Crystal	System	Theory	Remark	Result
hydrolysis of the Si–O bond in the SiO2 cluster model SiF3-OSi(OH)3 by H2O in aqueous solution	associative route in pure H₂O, 6 explicit waters in addition to the reactants	LC-ωPBE-D3(BJ)/SMD//B3LYP-D4	this method missed its lab check	ΔG‡(25 °C, largest rise from reactants or any earlier minimum) 31.8 kJ/mol; decadic logarithm of the Eyring–Polanyi rate per bond in s⁻¹ at 25 °C in neat water 7.2
Si(CH2Cl)(CH3)2-OSiH3 (cluster model of a silylated oxide or low-k film) undergoing Si-O bond cleavage by F⁻ in water	with 3 extra explicit water molecules and 1 M etchant, via an associative route	r2SCAN-D4/SMD//B3LYP-D4	this method missed its lab check	ΔG‡(25 °C, largest rise from reactants or any earlier minimum) 80.4 kJ/mol; base-10 logarithm of the per-bond Eyring rate in s⁻¹ at 25 °C and an etchant concentration of 1 mol L⁻¹ -1.3
Si-C scission of Si(OH)3-CH2F by OH⁻ in water, modelling a low-k film before or after plasma exposure	with 3 extra explicit water molecules and 1 M etchant, via an associative route	DLPNO-CCSD(T)/CBS//B3LYP-D4 plus ωB97M-V/SMD solvation	this method missed its lab check	ΔG‡(25 °C, largest rise from reactants or any earlier minimum) 103.7 kJ/mol; base-10 logarithm of the per-bond Eyring rate in s⁻¹ at 25 °C and an etchant concentration of 1 mol L⁻¹ -5.4
Si–Ge bond cleavage in SiH2(GeH3)-GeH3 (a cluster model of SiGe) by HF2⁻ in aqueous solution	no additional explicit waters, 1 M etchant, associative pathway	DLPNO-CCSD(T)/CBS//B3LYP-D4 plus ωB97M-V/SMD solvation	this method missed its lab check; with so few waters the barrier may be far off; ωB97M-V's barriers for Ge and SiGe are far above those from measured etch rates	ΔG‡(25 °C, largest rise from reactants or any earlier minimum) 62.7 kJ/mol; base-10 logarithm of the per-bond Eyring rate in s⁻¹ at 25 °C and an etchant concentration of 1 mol L⁻¹ 1.8
the aqueous cleavage of the Si-N bond of Si(NHSiH3)(NH2)2-NHSiH3 (a cluster model of silicon nitride) by OH⁻ with N(CH3)4⁺	3 further explicit waters, etchant at 1 mol/L, its parts already together, an alternative to the lowest path found, associative path	ωB97M-V/C-PCM//B3LYP-D4	this method missed its lab check; ωB97M-V's Si-N barriers are far below those from measured etch rates	ΔG‡(25 °C, largest rise from reactants or any earlier minimum) 51.7 kJ/mol
aqueous cleavage of the Ga-O bond of Ga(OH)2(H2O)-OSn(OH)3 (a cluster model of an oxide of In, Ga, Zn or Sn, such as IGZO or ITO) by HF2⁻	3 additional explicit waters, etchant concentration 1 mol/L, via initial coordination of the entering group to the metal	PBE0-D3(BJ)/SMD//B3LYP-D4	this method missed its lab check; the metal has fewer neighbors than in many solids, so may react far more easily than its film; the metal may hold too few waters; ωB97M-V's barriers on metals are below measured ones; forms with a further bridge, which can be much lower, were left out	ΔG‡(25 °C, largest rise from reactants or any earlier minimum) 27.4 kJ/mol; base-10 logarithm of the per-bond Eyring rate in s⁻¹ at 25 °C and an etchant concentration of 1 mol L⁻¹ 8.0
the aqueous cleavage of the Si-N bond of SiF3-N(SiH3)2 (a cluster model of silicon nitride) by OH⁻	6 further explicit waters, etchant at 1 mol/L, associative path	LC-ωPBE-D3(BJ)/SMD//B3LYP-D4	this method missed its lab check; ωB97M-V's Si-N barriers are far below those from measured etch rates	ΔG‡(25 °C, largest rise from reactants or any earlier minimum) 69.0 kJ/mol; base-10 logarithm of the per-bond Eyring rate in s⁻¹ at 25 °C and an etchant concentration of 1 mol L⁻¹ 0.7
HF-mediated Si–N bond breaking with H3O⁺ participation in the Si(NH2)(OH)2-NHSiH3 cluster model of SiN_x in aqueous media	reactants plus 3 explicit H2O, preformed etchant complex conc. 1 M, associative mechanism	ωB97M-V/SMD//B3LYP-D4	this method missed its lab check; probably overstates the barrier, as another protonated group would leave first; rough, as its top isn't a saddle; ωB97M-V's Si-N barriers are far below those from measured etch rates	ΔG‡(25 °C, largest rise from reactants or any earlier minimum) 26.5 kJ/mol; log10 of the reaction rate per bond in 1/s from the Eyring equation at 25 °C with the preassociated etchant complex at 1 M 8.1
Si-N bond breaking by F⁻(aq) in SiBN modeled as a SiF3-NHBH2 cluster	with 3 extra explicit water molecules and 1 M etchant, via an associative route	DLPNO-CCSD(T)/CBS//B3LYP-D4 plus ωB97M-V/SMD solvation	this method missed its lab check; ωB97M-V's Si-N barriers are far below those from measured etch rates	ΔG‡(25 °C, largest rise from reactants or any earlier minimum) 88.9 kJ/mol; base-10 logarithm of the per-bond Eyring rate in s⁻¹ at 25 °C and an etchant concentration of 1 mol L⁻¹ -2.8
HF-induced Si–H bond breaking in the silicon model cluster SiH(SiH3)2–H in water	with 2 extra explicit water molecules and 1 M etchant, via an associative route	DLPNO-CCSD(T)/CBS//B3LYP-D4 plus ωB97M-V/SMD solvation	this method missed its lab check	ΔG‡(25 °C, largest rise from reactants or any earlier minimum) 134.4 kJ/mol; base-10 logarithm of the per-bond Eyring rate in s⁻¹ at 25 °C and an etchant concentration of 1 mol L⁻¹ -10.8
the aqueous cleavage of the Si-O bond of SiF3-OSiH3 (a cluster model of SiO2) by water (helped by HF)	3 further explicit waters, etchant at 1 mol/L, associative path	ωB97M-V/SMD//B3LYP-D4	this method missed its lab check; another of the molecules may react from a side branch more easily	ΔG‡(25 °C, largest rise from reactants or any earlier minimum) 43.6 kJ/mol; base-10 logarithm of the per-bond Eyring rate in s⁻¹ at 25 °C and an etchant concentration of 1 mol L⁻¹ 5.2
aqueous cleavage of the Si-O bond of Si(OH)-O at a corner of the cube Si8O12, whose other corners bear H (a cluster model of SiO2) by HF	with 3 extra explicit water molecules and 1 M etchant, via an associative route	ωB97M-V/SMD//B3LYP-D4	this method missed its lab check	ΔG‡(25 °C, largest rise from reactants or any earlier minimum) 62.2 kJ/mol; base-10 logarithm of the per-bond Eyring rate in s⁻¹ at 25 °C and an etchant concentration of 1 mol L⁻¹ 1.9; log k_2 (Eyring, per bond, k_2 in M⁻¹ s⁻¹, 25 °C, infinite dilution) 1.9
the aqueous oxidation of the Si-Ge bond of SiH(GeH3)(OH)-GeH3 (a cluster model of SiGe) by ClO⁻	3 further explicit waters, etchant at 1 mol/L, one-step oxidation	LC-ωPBE-D3(BJ)/SMD//B3LYP-D4	this method missed its lab check; only the oxidant's O transfer was searched, and its Cl transfer may be much faster; ωB97M-V's barriers for Ge and SiGe are far above those from measured etch rates	ΔG‡(25 °C, largest rise from reactants or any earlier minimum) 47.3 kJ/mol; base-10 logarithm of the per-bond Eyring rate in s⁻¹ at 25 °C and an etchant concentration of 1 mol L⁻¹ 4.5
Si-O scission by H3PO4(aq) in Si(OH)3-OGa(OH)2(H2O) (Ga silicate cluster)	with 3 extra explicit water molecules and 1 M etchant, via an associative route	LC-ωPBE-D3(BJ)/SMD//B3LYP-D4	this method missed its lab check; the metal has fewer neighbors than in many solids, so may react far more easily than its film; the metal may hold too few waters; forms with a further bridge, which can be much lower, were left out	ΔG‡(25 °C, largest rise from reactants or any earlier minimum) 61.8 kJ/mol; base-10 logarithm of the per-bond Eyring rate in s⁻¹ at 25 °C and an etchant concentration of 1 mol L⁻¹ 2.0
hydrolysis of the Si–O bond in the SiO2 cluster model Si(OSiH3)F2-OSiH3 by H2O in aqueous solution	+6 explicit H2O, pure H2O, associative, not the lowest path found	LC-ωPBE-D3(BJ)/SMD//B3LYP-D4	this method missed its lab check	ΔG‡(25 °C, largest rise from reactants or any earlier minimum) 46.2 kJ/mol
attack of HF in water that breaks the Si-Si bond of SiF3-Si(SiH3)2GeH3 (a model cluster for SiGe)	with 3 extra explicit water molecules and 1 M etchant, via an associative route	LC-ωPBE-D3(BJ)/SMD//B3LYP-D4	this method missed its lab check; B3LYP-D4 and ωB97M-V disagree, so the saddle may be misplaced	ΔG‡(25 °C, largest rise from reactants or any earlier minimum) 107.1 kJ/mol; base-10 logarithm of the per-bond Eyring rate in s⁻¹ at 25 °C and an etchant concentration of 1 mol L⁻¹ -6.0
the aqueous cleavage of the Y-O bond of Y(OH)2(H2O)-OSi(OH)3 (a cluster model of a silicate of Y) by H3PO4	3 further explicit waters, etchant at 1 mol/L, a path on which the metal first binds the new group	PBE0-D3(BJ)/SMD//B3LYP-D4	this method missed its lab check; the metal has fewer neighbors than in many solids, so may react far more easily than its film; the metal may hold too few waters; ωB97M-V's barriers on metals are below measured ones; forms with a further bridge, which can be much lower, were left out	ΔG‡(25 °C, largest rise from reactants or any earlier minimum) 40.6 kJ/mol
Hf-O bond breaking by F⁻(aq) in HfO2 modeled as a Hf(OH)3-OHf(OH)3 cluster	extra explicit H2O: 2, etchant: 1 mol/L, path: alternative to lowest found, mechanism: metal binds incoming group first	ωB97M-V/SMD//B3LYP-D4	this method missed its lab check; the metal has fewer neighbors than in many solids, so may react far more easily than its film; the metal may hold too few waters; ωB97M-V's barriers on metals are below measured ones; forms with a further bridge, which can be much lower, were left out	ΔG‡(25 °C, largest rise from reactants or any earlier minimum) 56.3 kJ/mol
the aqueous cleavage of the Si-C bond of Si(OH)F2-CH3 (a cluster model of a low-k organosilicate) by H3PO4	3 further explicit waters, etchant at 1 mol/L, associative path	LC-ωPBE-D3(BJ)/SMD//B3LYP-D4	this method missed its lab check	ΔG‡(25 °C, largest rise from reactants or any earlier minimum) 164.3 kJ/mol; base-10 logarithm of the per-bond Eyring rate in s⁻¹ at 25 °C and an etchant concentration of 1 mol L⁻¹ -16.0
aqueous-phase scission of the silicon–germanium bond in Si(GeH3)(OH)2-GeH3 (a molecular model for SiGe) by HF	+1 explicit H2O, [etchant] = 1 M, associative route	r2SCAN-D4/SMD//B3LYP-D4	this method missed its lab check; ωB97M-V's barriers for Ge and SiGe are far above those from measured etch rates	ΔG‡(25 °C, largest rise from reactants or any earlier minimum) 72.4 kJ/mol; base-10 logarithm of the per-bond Eyring rate in s⁻¹ at 25 °C and an etchant concentration of 1 mol L⁻¹ 0.1
the aqueous cleavage of the Si-N bond of Si(NH2)(OH)2-N(SiH3)2 (a cluster model of silicon nitride) by OH⁻ with N(CH3)4⁺	3 further explicit waters, etchant at 1 mol/L, its parts already together, associative path	LC-ωPBE-D3(BJ)/SMD//B3LYP-D4	this method missed its lab check; ωB97M-V's Si-N barriers are far below those from measured etch rates	ΔG‡(25 °C, largest rise from reactants or any earlier minimum) 62.7 kJ/mol; log10 of the reaction rate per bond in 1/s from the Eyring equation at 25 °C with the preassociated etchant complex at 1 M 1.8
the aqueous cleavage of the Si-H bond of Si(SiH3)2F-H (a cluster model of silicon) by OH⁻ with N(CH3)4⁺	3 further explicit waters, etchant at 1 mol/L, its parts already together, an alternative to the lowest path found, associative path	PBE0-D3(BJ)/SMD//B3LYP-D4	this method missed its lab check; rough, as a constrained structure stands in for a saddle	ΔG‡(25 °C, largest rise from reactants or any earlier minimum) 45.8 kJ/mol
the aqueous cleavage of the Ti-N bond of Ti(NH2)3-NHTi(NH2)3 (a cluster model of a nitrogen-rich nitride of Ti) by HCl	3 further explicit waters, etchant at 1 mol/L, its parts already together, direct path with no adduct	PBE0-D3(BJ)/SMD//B3LYP-D4	this method missed its lab check; the metal has fewer neighbors than in many solids, so may react far more easily than its film; the metal may hold too few waters; ωB97M-V's barriers on metals are below measured ones; forms with a further bridge, which can be much lower, were left out	ΔG‡(25 °C, largest rise from reactants or any earlier minimum) 67.6 kJ/mol; log10 of the reaction rate per bond in 1/s from the Eyring equation at 25 °C with the preassociated etchant complex at 1 M 1.0
the aqueous cleavage of the Ge-Ge bond of GeH3-GeH3 (a cluster model of germanium) by HF2⁻ with NH4⁺	3 further explicit waters, etchant at 1 mol/L, its parts already together, direct path with no adduct	ωB97M-V/SMD//B3LYP-D4	this method missed its lab check; ωB97M-V's barriers for Ge and SiGe are far above those from measured etch rates	ΔG‡(25 °C, largest rise from reactants or any earlier minimum) 145.9 kJ/mol; log10 of the reaction rate per bond in 1/s from the Eyring equation at 25 °C with the preassociated etchant complex at 1 M -12.8